First-principles data

When O-site C complexed with added H near the boundary between amorphous Al<sub>2</sub>O<sub>3</sub> and the (001) face of bixbyite In<sub>2</sub>O<sub>3</sub> (2.5 Å into the bixbyite In2O3 from interface 1) is calculated with TASK (remark: one site in one model; the passivant doesn't stay bonded at the defect; includes a wider rearrangement of the stack; its depth differs with its charge; the same calculation in HSE06 missed its lab check), the transition level above valence band of bixbyite In2O3 (+3/-1) is 2.01 eV.